Calculated properties

At the r²SCAN level, Nb4Li3O12 (P1, no. 1) shows a formation energy of -2.66 eV per atom. At the r2SCAN+U level, iron uranate (FeUO4) (Pca21, no. 29) shows a largest atomic moment of 3.42 μB, a magnetisation of 0.00 T and a lead of parallel spins over the best other order of -3 meV per magnetic atom. At the diffusion Monte Carlo on cohesion (with LDA's fixed nodes, against r2SCAN) level, Ba4B2ON4 (Cmce, no. 64) shows a correction by diffusion Monte Carlo to the cohesive energy of -0.10 eV per atom. At the r2SCAN linear response, Monte Carlo level, Ir2LaO6 (P-31m, no. 162) shows a Néel temperature by linear response of 380 K. At the r²SCAN level, BeLiKH4 (Pnma, no. 62) shows a mass that the first step gives off as H2 of 1.71 %. At the r²SCAN level, Ag3PSe4 (Pmn21, no. 31) shows a density of 5.71 g/cm³, an energy above competing phases of 2 meV/atom and a cohesive energy of 2.92 eV/atom. At the HSE06 level, CuBi2KS4 (Cmc21, no. 36) shows a calculated least direct gap of 1.50 eV. At the r²SCAN level, MoTiN2 (P63/mmc, no. 194) shows a bulk modulus of 323 GPa.